First-principles data

When Al3AsP2 (Cmc21) is calculated with PET-OMat-S (machine-learned potential), the G_VRH is 44.26 GPa, the VRH-averaged elastic modulus E is 111.5 GPa, the Γ-point frequency of the computational cell's topmost phonon branch is 427.0 cm-1 and the mixing energy relative to AlP and AlAs in the P63mc structure is 1.026 meV/atom.